formula & symmetry & measured & functional & remark & result \\
\hline
rhombohedral Ag6SiMoO8 & R3 & - & PBE & - & shear modulus (VRH average) 10.97 GPa; E_Hill 30.40 GPa; elastic modulus C11 52.85 GPa; elastic modulus C12 29.97 GPa; elastic modulus C13 47.66 GPa \\
tetragonal AlIn & P4/mmm & - & PET-OMat-S (machine-learned potential) & doubtful: it relaxed to a cell whose proportions differ from the given one's by over 8% & shear modulus (VRH average) 4.80 GPa; E_Hill 13.94 GPa; elastic modulus C11 61.34 GPa; elastic modulus C12 48.09 GPa; elastic modulus C13 39.51 GPa; elastic modulus C33 56.01 GPa \\
2H-GaAs & - & GaAs (F-43m): shear modulus = 48.7 GPa, Young's modulus = 123 GPa, Poisson's ratio = 0.24, Knoop hardness = 731 kgf/mm² (298 K), longitudinal speed of sound = 5.24 km/s & GFN1-xTB (tight binding) & - & shear modulus (VRH average) 29.91 GPa; E_Hill 76.13 GPa; E − EZB 4.25 meV/atom; Voigt-Reuss-Hill Poisson ratio ν_VRH 0.273; Vickers hardness (empirical model) 4.516 GPa; polycrystalline longitudinal sound velocity 4.381 km s⁻¹ \\
monoclinic HfSe2 & P21/c & - & PBEsol & - & shear modulus (VRH average) 34.62 GPa; E_Hill 86.49 GPa \\